According to HSE06 hybrid DFT, the phosphorus–vacancy complex (PSi–VSi) in zinc-blende Si0.5Ge0.5 [F-43m] (alloy with ordered site occupancy, spin-only moment 1 μ_B at charge state 0, 2 μ_B at charge state -1) (remark: the spin is unsure; the same atoms are lower as another defect; such values missed their lab check) has a structural relaxation energy of the q = 0 state from the atomic positions of the q = -1 state of 0.11 eV, a dimensionless Huang–Rhys coupling constant S for the defect relaxing in charge state 0 from its charge -1 geometry of 11, an effective harmonic phonon energy of the q = 0 potential energy curve in the 0/-1 configuration coordinate diagram of 9 meV, a structural relaxation energy of the q = -1 state from the atomic positions of the q = 0 state of 0.15 eV, a dimensionless Huang–Rhys coupling constant S for the defect relaxing in charge state -1 from its charge 0 geometry of 16 and an effective harmonic phonon energy of the q = -1 potential energy curve in the 0/-1 configuration coordinate diagram of 9 meV. According to DD-r2SCAN, the vacancy–vacancy complex (VHf–VO) in monoclinic HfO2 (3-fold Hf-coordinated O site, mean distance 2.08 Å, total magnetic moment 0 μB for q = -2 and 1 μB for q = -3, metastable configuration for q = -3) (remark: from an extrapolated curve; such values missed their lab check) has a structural relaxation energy of the q = -3 state from the atomic positions of the q = -2 state of 1.42 eV and a dimensionless Huang–Rhys coupling constant S for the defect relaxing in charge state -3 from its charge -2 geometry of 46. At the r2SCAN meta-GGA level, Nb on C's site in C [Fd-3m] (net spin 0 μB at charge +1 and 1 μB at charge 0) (remark: such values missed their lab check) shows a structural relaxation energy of the q = +1 state from the atomic positions of the q = 0 state of 0.52 eV, a dimensionless Huang–Rhys coupling constant S for the defect relaxing in charge state +1 from its charge 0 geometry of 14, an effective harmonic phonon energy of the q = +1 potential energy curve in the +1/0 configuration coordinate diagram of 37 meV, a structural relaxation energy of the q = 0 state from the atomic positions of the q = +1 state of 0.76 eV, a dimensionless Huang–Rhys coupling constant S for the defect relaxing in charge state 0 from its charge +1 geometry of 30 and an effective harmonic phonon energy of the q = 0 potential energy curve in the +1/0 configuration coordinate diagram of 26 meV. According to HSE06 hybrid DFT, a missing magnesium atom (VMg) in B1 MgO (total spin moment of 3 μB in the +1 charge state and 2 μB in the 0 charge state) (remark: from an extrapolated curve; such values missed their lab check) has a structural relaxation energy of the q = +1 state from the atomic positions of the q = 0 state of 0.87 eV and a dimensionless Huang–Rhys coupling constant S for the defect relaxing in charge state +1 from its charge 0 geometry of 14. According to HISS, germanium on the lanthanum site (GeLa) in A-type La2O3 (net spin moment: 1 μB for charge 0, 0 μB for charge -1, metastable defect configuration for charge -1) (remark: one charge is never the lowest (negative U); such values missed their lab check) has a structural relaxation energy of the q = 0 state from the atomic positions of the q = -1 state of 1.86 eV and a structural relaxation energy of the q = -1 state from the atomic positions of the q = 0 state of 1.95 eV. At the DD-r2SCAN level, a missing sulfur atom (VS) in sphalerite (ZnS) (total spin moment of 0 μB in the +2 charge state and 1 μB in the +1 charge state) (remark: one charge is never the lowest (negative U); such values missed their lab check) shows a structural relaxation energy of the q = +2 state from the atomic positions of the q = +1 state of 1.10 eV, a dimensionless Huang–Rhys coupling constant S for the defect relaxing in charge state +2 from its charge +1 geometry of 84, an effective harmonic phonon energy of the q = +2 potential energy curve in the +2/+1 configuration coordinate diagram of 12 meV, a structural relaxation energy of the q = +1 state from the atomic positions of the q = +2 state of 0.94 eV, a dimensionless Huang–Rhys coupling constant S for the defect relaxing in charge state +1 from its charge +2 geometry of 70 and an effective harmonic phonon energy of the q = +1 potential energy curve in the +2/+1 configuration coordinate diagram of 13 meV. According to DD-r2SCAN, the phosphorus–vacancy complex (PN–VN) in α-GaN (total spin moment of 1 μB in the 0 charge state and 0 μB in the -1 charge state) (remark: such values missed their lab check) has a structural relaxation energy of the q = 0 state from the atomic positions of the q = -1 state of 0.73 eV, a dimensionless Huang–Rhys coupling constant S for the defect relaxing in charge state 0 from its charge -1 geometry of 24, an effective harmonic phonon energy of the q = 0 potential energy curve in the 0/-1 configuration coordinate diagram of 26 meV, a structural relaxation energy of the q = -1 state from the atomic positions of the q = 0 state of 0.73 eV, a dimensionless Huang–Rhys coupling constant S for the defect relaxing in charge state -1 from its charge 0 geometry of 22 and an effective harmonic phonon energy of the q = -1 potential energy curve in the 0/-1 configuration coordinate diagram of 29 meV. According to HISS, a vacancy of O in wurtzite BeO [P63mc] (net spin 1 μB at charge -1 and 0 μB at charge -2) (remark: one charge is never the lowest (negative U); such values missed their lab check) has a structural relaxation energy of the q = -1 state from the atomic positions of the q = -2 state of 1.97 eV, a dimensionless Huang–Rhys coupling constant S for the defect relaxing in charge state -1 from its charge -2 geometry of 31, an effective harmonic phonon energy of the q = -1 potential energy curve in the -1/-2 configuration coordinate diagram of 58 meV, a structural relaxation energy of the q = -2 state from the atomic positions of the q = -1 state of 2.26 eV, a dimensionless Huang–Rhys coupling constant S for the defect relaxing in charge state -2 from its charge -1 geometry of 35 and an effective harmonic phonon energy of the q = -2 potential energy curve in the -1/-2 configuration coordinate diagram of 58 meV. According to HSE06 hybrid DFT, C on O's site next to F on O's site in α-quartz SiO2 [P3221] (net spin 1 μB at charge +2 and 0 μB at charge +1, in a metastable form at charge +1) (remark: one charge is never the lowest (negative U); the pair isn't bound at some charges; such values missed their lab check) has a structural relaxation energy of the q = +2 state from the atomic positions of the q = +1 state of 2.33 eV and a structural relaxation energy of the q = +1 state from the atomic positions of the q = +2 state of 2.29 eV. At the HSE06 hybrid DFT level, a missing oxygen atom (VO) in ceria (CeO2) (total spin moment of 0 μB in the +2 charge state and 1 μB in the +1 charge state) (remark: such values missed their lab check) shows a structural relaxation energy of the q = +2 state from the atomic positions of the q = +1 state of 0.85 eV, a dimensionless Huang–Rhys coupling constant S for the defect relaxing in charge state +2 from its charge +1 geometry of 14, an effective harmonic phonon energy of the q = +2 potential energy curve in the +2/+1 configuration coordinate diagram of 57 meV, a structural relaxation energy of the q = +1 state from the atomic positions of the q = +2 state of 0.67 eV, a dimensionless Huang–Rhys coupling constant S for the defect relaxing in charge state +1 from its charge +2 geometry of 12 and an effective harmonic phonon energy of the q = +1 potential energy curve in the +2/+1 configuration coordinate diagram of 50 meV. According to r2SCAN meta-GGA, Al on Si's site next to C on Si's site in beta-Si3N4 [P63/m] (net spin 0 μB at charge -1 and 1 μB at charge -2) (remark: the pair isn't bound at some charges; such values missed their lab check) has a structural relaxation energy of the q = -1 state from the atomic positions of the q = -2 state of 1.13 eV, a dimensionless Huang–Rhys coupling constant S for the defect relaxing in charge state -1 from its charge -2 geometry of 17, an effective harmonic phonon energy of the q = -1 potential energy curve in the -1/-2 configuration coordinate diagram of 60 meV, an effective harmonic phonon energy of the q = -2 potential energy curve in the -1/-2 configuration coordinate diagram of 40 meV and a FWHM at 0 K of the luminescence from hole capture by a centre of charge -2 of 0.45 eV. According to DD-r2SCAN, the boron–vacancy complex (BC–VSi) in 4H-SiC (at the h site of Si and the k site of C, spin moment 2 μB in charge state -1 and 1 μB in charge state -2) (remark: the same atoms are lower as another defect; such values missed their lab check) has a structural relaxation energy of the q = -1 state from the atomic positions of the q = -2 state of 0.36 eV, a dimensionless Huang–Rhys coupling constant S for the defect relaxing in charge state -1 from its charge -2 geometry of 5.6, an effective harmonic phonon energy of the q = -1 potential energy curve in the -1/-2 configuration coordinate diagram of 56 meV, a structural relaxation energy of the q = -2 state from the atomic positions of the q = -1 state of 0.37 eV, a dimensionless Huang–Rhys coupling constant S for the defect relaxing in charge state -2 from its charge -1 geometry of 5.5 and an effective harmonic phonon energy of the q = -2 potential energy curve in the -1/-2 configuration coordinate diagram of 59 meV. According to HSE06 hybrid DFT, the hafnium–vacancy complex (HfAl–VN) in wurtzite AlN [P63mc] (total spin moment of 1 μB in the +3 charge state and 0 μB in the +2 charge state) (remark: the pair isn't bound at some charges; such values missed their lab check) has a structural relaxation energy of the q = +3 state from the atomic positions of the q = +2 state of 0.99 eV, a dimensionless Huang–Rhys coupling constant S for the defect relaxing in charge state +3 from its charge +2 geometry of 29, an effective harmonic phonon energy of the q = +3 potential energy curve in the +3/+2 configuration coordinate diagram of 29 meV, a structural relaxation energy of the q = +2 state from the atomic positions of the q = +3 state of 1.07 eV, a dimensionless Huang–Rhys coupling constant S for the defect relaxing in charge state +2 from its charge +3 geometry of 28 and an effective harmonic phonon energy of the q = +2 potential energy curve in the +3/+2 configuration coordinate diagram of 33 meV. According to HSE06 hybrid DFT, carbon on the oxygen site (CO) in ordered Hf0.5Zr0.5O2 [Pc] (O site, CN = 2 Hf + 2 Zr, ⟨d⟩ = 2.19 Å, M = 1 μB (q = +3) and 0 μB (q = +2)) (remark: it has rearranged away from the named sites; such values missed their lab check) has a structural relaxation energy of the q = +3 state from the atomic positions of the q = +2 state of 1.16 eV, a dimensionless Huang–Rhys coupling constant S for the defect relaxing in charge state +3 from its charge +2 geometry of 34, an effective harmonic phonon energy of the q = +3 potential energy curve in the +3/+2 configuration coordinate diagram of 28 meV, a structural relaxation energy of the q = +2 state from the atomic positions of the q = +3 state of 1.09 eV, a dimensionless Huang–Rhys coupling constant S for the defect relaxing in charge state +2 from its charge +3 geometry of 34 and an effective harmonic phonon energy of the q = +2 potential energy curve in the +3/+2 configuration coordinate diagram of 27 meV. According to HISS, phosphorus on the oxygen site (PO) in monoclinic Ga2O3 (O site surrounded by 4 Ga atoms averaging 2.01 Å away, m_tot(q = +5) = 0 μB, m_tot(q = +4) = 1 μB) (remark: it has rearranged away from the named sites; the same atoms are lower as another defect; one charge is never the lowest (negative U); an unsure charge correction; such values missed their lab check) has a structural relaxation energy of the q = +5 state from the atomic positions of the q = +4 state of 2.57 eV, a dimensionless Huang–Rhys coupling constant S for the defect relaxing in charge state +5 from its charge +4 geometry of 40, an effective harmonic phonon energy of the q = +5 potential energy curve in the +5/+4 configuration coordinate diagram of 63 meV and an effective harmonic phonon energy of the q = +4 potential energy curve in the +5/+4 configuration coordinate diagram of 37 meV. According to r2SCAN meta-GGA, Sb on Al's site in rhombohedral LaAlO3 [R-3c] (net spin 0 μB at charge +2 and 1 μB at charge +1) (remark: one charge is never the lowest (negative U); such values missed their lab check) has a structural relaxation energy of the q = +2 state from the atomic positions of the q = +1 state of 1.57 eV, a dimensionless Huang–Rhys coupling constant S for the defect relaxing in charge state +2 from its charge +1 geometry of 23, an effective harmonic phonon energy of the q = +2 potential energy curve in the +2/+1 configuration coordinate diagram of 66 meV, an effective harmonic phonon energy of the q = +1 potential energy curve in the +2/+1 configuration coordinate diagram of 62 meV and a FWHM at 0 K of the luminescence from hole capture by a centre of charge +1 of 0.73 eV. According to HSE06 hybrid DFT, a vacancy of Ti in tetragonal SrTiO3 [I4/mcm] (net spin 1 μB at charge -1 and 0 μB at charge -2, in a metastable form at charge -1) (remark: one charge is never the lowest (negative U); depends on the cell's size; may include a distortion of the host itself; from an extrapolated curve; such values missed their lab check) has a structural relaxation energy of the q = -1 state from the atomic positions of the q = -2 state of 1.38 eV and a dimensionless Huang–Rhys coupling constant S for the defect relaxing in charge state -1 from its charge -2 geometry of 39. According to r2SCAN meta-GGA, the carbon–chlorine complex (C_Si–Cl_i) in diamond cubic Si (total spin moment of 0 μB in the +1 charge state and 1 μB in the 0 charge state) (remark: from an extrapolated curve; such values missed their lab check) has a structural relaxation energy of the q = 0 state from the atomic positions of the q = +1 state of 0.11 eV and a dimensionless Huang–Rhys coupling constant S for the defect relaxing in charge state 0 from its charge +1 geometry of 4.8. At the r2SCAN meta-GGA level, the aluminum–vacancy complex (AlZn–VZn) in ZnGaInO4 [P2/m] (ordered-cation model, N↑ − N↓ equivalent to 1 μB at q = +2 and 0 μB at q = +1) (remark: one charge is never the lowest (negative U); from an extrapolated curve; such values missed their lab check) shows a structural relaxation energy of the q = +2 state from the atomic positions of the q = +1 state of 1.00 eV and a dimensionless Huang–Rhys coupling constant S for the defect relaxing in charge state +2 from its charge +1 geometry of 32. According to HISS, tin on the aluminum site (SnAl) in alpha-Al2O3 (total spin moment of 1 μB in the 0 charge state and 0 μB in the -1 charge state) (remark: one charge is never the lowest (negative U); such values missed their lab check) has a structural relaxation energy of the q = 0 state from the atomic positions of the q = -1 state of 1.64 eV, a dimensionless Huang–Rhys coupling constant S for the defect relaxing in charge state 0 from its charge -1 geometry of 32, an effective harmonic phonon energy of the q = 0 potential energy curve in the 0/-1 configuration coordinate diagram of 45 meV, a structural relaxation energy of the q = -1 state from the atomic positions of the q = 0 state of 1.72 eV, a dimensionless Huang–Rhys coupling constant S for the defect relaxing in charge state -1 from its charge 0 geometry of 35 and an effective harmonic phonon energy of the q = -1 potential energy curve in the 0/-1 configuration coordinate diagram of 43 meV. According to r2SCAN meta-GGA, zinc on the tin site (ZnSn) in tetragonal rutile SnO2 (total spin moment of 1 μB in the -1 charge state and 0 μB in the -2 charge state) (remark: from an extrapolated curve; such values missed their lab check) has a structural relaxation energy of the q = -1 state from the atomic positions of the q = -2 state of 0.43 eV and a dimensionless Huang–Rhys coupling constant S for the defect relaxing in charge state -1 from its charge -2 geometry of 7.6. According to HISS, bismuth on the hafnium site (BiHf) in hafnon (HfSiO4) (total spin moment of 0 μB in the +1 charge state and 1 μB in the 0 charge state) (remark: such values missed their lab check) has a structural relaxation energy of the q = +1 state from the atomic positions of the q = 0 state of 1.14 eV, a dimensionless Huang–Rhys coupling constant S for the defect relaxing in charge state +1 from its charge 0 geometry of 18, an effective harmonic phonon energy of the q = +1 potential energy curve in the +1/0 configuration coordinate diagram of 55 meV, a structural relaxation energy of the q = 0 state from the atomic positions of the q = +1 state of 1.26 eV, a dimensionless Huang–Rhys coupling constant S for the defect relaxing in charge state 0 from its charge +1 geometry of 21 and an effective harmonic phonon energy of the q = 0 potential energy curve in the +1/0 configuration coordinate diagram of 54 meV. At the HSE06 hybrid DFT level, palladium on the titanium site (PdTi) in rutile TiO2 [P42/mnm] (total spin moment of 1 μB in the +1 charge state and 0 μB in the 0 charge state) (remark: the same atoms are lower as another defect; depends on the cell's size; from an extrapolated curve; such values missed their lab check) shows a structural relaxation energy of the q = +1 state from the atomic positions of the q = 0 state of 1.01 eV and a dimensionless Huang–Rhys coupling constant S for the defect relaxing in charge state +1 from its charge 0 geometry of 29. According to r2SCAN meta-GGA, the sulfur–vacancy complex (SO–VO) in B4 ZnO (net spin moment: 0 μB for charge +2, 1 μB for charge +1, metastable defect configuration for charge +1) (remark: one charge is never the lowest (negative U); from an extrapolated curve; such values missed their lab check) has a structural relaxation energy of the q = +1 state from the atomic positions of the q = +2 state of 0.87 eV and a dimensionless Huang–Rhys coupling constant S for the defect relaxing in charge state +1 from its charge +2 geometry of 52.